Calculated properties

Formula; Symmetry; Case; Method; Remark; Result
GaP:Mg ([Mg] = 1×10¹³ cm⁻³, ε = +0.39%); -; -; effective-mass theory with HSE06 parameters and dopant level; -; binding energy 45.8 meV
GaSb, doped with 10^19 cm⁻³ Mg and 10^17.5 cm⁻³ O, grown at 550 °C with anion share 0.5; -; -; VASP (PBEsol); in holes, at the solubility limit; log10 of the doping limit per cm³ 19.27
monoclinic CoRhO2(OH)2; No. 6; -; r²SCAN+rVV10; -; "density 6.34 g/cm³; energy above competing phases 13 meV/atom; cohesive energy 4.52 eV/atom"
hexagonal AuScSe2; No. 194; -; r²SCAN+rVV10; -; volume 26 Å³ per atom
InP, doped with 10^19.6 cm⁻³ Mg, grown at 1000 °C with anion share 0.65; -; -; VASP (PBEsol with hybrid band edges); -; "log10 of the holes per cm³ 18.34; log10 of the solubility per cm³ 19.32; supersaturation 0.0536 eV"
hydrogen at 150 °C in copper with 100 ppm added yttrium; -; -; PBE; -; "migration barrier 0.355 eV; trap's binding energy 0.215 eV"
CdBr2; R-3m; (0001) surface; r²SCAN+rVV10; -; "semilocal electron affinity 4.05 eV; semilocal ionisation energy 7.52 eV"
cubic Cs2AgSbCl6; -; interstitial H (H_i); r²SCAN+rVV10, against HSE06's band edges; -; "defect's donor level, below the conduction-band bottom 1.34 eV; defect's acceptor level, above the valence-band top 0.81 eV; defect's deepest level, from the nearer band edge 0.81 eV"
InAlS2; P21/c; start: r²SCAN; G0W0@r²SCAN; -; "least direct gap by G0W0 from r2SCAN 2.69 eV; excess of the least direct gap over the band gap by G0W0 from r2SCAN 0.12 eV"
monoclinic Na3InV2O8; No. 12; -; HSE06; -; calculated least direct gap 5.08 eV
KNaO; P4/nmm; -; HSE06; -; calculated least direct gap 4.06 eV
rhombohedral YBiCl6; No. 148; -; r²SCAN+rVV10; -; "density 3.80 g/cm³; cohesive energy 3.78 eV/atom"
Lu2O2S; P63/mmc; (10-10) surface, another cut; r2SCAN; may be polar; surface energy 2.1 J/m²
rhombohedral RbTa(BO3)2; No. 148; -; r2SCAN; -; formation energy -2.8 eV per atom
Si: the Si(001) surface with 1 B, 1 Cl and 2 H added, structure fd5e16; -; -; our DFT code (PBEsol); -; energy from the start -3.70 eV
monoclinic RbI7; No. 7; -; r²SCAN+rVV10; -; volume 45 Å³ per atom